Within r2SCAN, the (010) surface of Hf3P (Cmcm) (15.4 Å film) is found to have an average nearest-neighbor distance of 2.677 Å, a geometric slab thickness excluding atomic radii of 13.98 Å and a minimum interatomic distance of 2.647 Å.
Within r2SCAN, the (0 1 0) surface of Y<sub>2</sub>RhSi<sub>2</sub> (yttrium rhodium silicide) (C2/m) (t<sub>film</sub> = 6.3 Å) is found to have an average nearest-neighbor distance of 2.596 Å, a geometric slab thickness excluding atomic radii of 4.226 Å and a minimum interatomic distance of 2.293 Å.